Computed values

Calculations on VNbO4 in I-4m2 (spins alternating (001) planes) with GGA-PBEsol (remark: doubtful) yield an electronic density of states near the Fermi level (within about 0.4 eV) of 0.532 states/eV per atom.
Calculations on TiVCo2Si2 (titanium vanadium cobalt silicide) in Pmn21 (-0.75% biaxial strain parallel to (001)) with LDA yield an electronic density of states near the Fermi level (within about 0.4 eV) of 0.818 states/eV per atom.
Calculations on D88 Zr5Si3 with GGA-PBEsol yield an electronic density of states near the Fermi level (within about 0.4 eV) of 0.548 states/eV per atom.
With GGA-PBEsol, we obtain for Hf5ZrCN5 in Cm (uniaxial [001] strain of -2.4%) an electronic density of states near the Fermi level (within about 0.4 eV) of 0.275 states/eV per atom, a strain energy per atom of 8.344 meV/atom and a uniaxial stress (+ tensile, − compressive) of -9.884 GPa.
With TPSS, we obtain for HfTi3Nb2N6 (hafnium titanium niobium nitride) in P4/mmm an electronic density of states near the Fermi level (within about 0.4 eV) of 0.424 states/eV per atom.
With GGA-PBEsol, we obtain for β-Cu2P2O7 in C2/m an electronic density of states near the Fermi level (within about 0.4 eV) of 0.180 states/eV per atom, a spin polarization ratio near the Fermi energy of -18.00 % and a highest spin moment of any atom of 0.599 Bohr magnetons.
Calculations on monoclinic Ni4B3 ((001) plane strained biaxially by +2%, remaining dimensions unchanged) with GGA-PBE yield an electronic density of states near the Fermi level (within about 0.4 eV) of 0.435 states/eV per atom, a strain energy per atom of 11.63 meV/atom and a mean biaxial stress (tension positive) of 10.04 GPa.
With GGA-PBEsol, we obtain for V2Se5 in Pbam (at 10 GPa) an electronic density of states near the Fermi level (within about 0.4 eV) of 0.651 states/eV per atom, a spin polarization ratio near the Fermi energy of 16.97 % and a highest spin moment of any atom of 0.747 Bohr magnetons.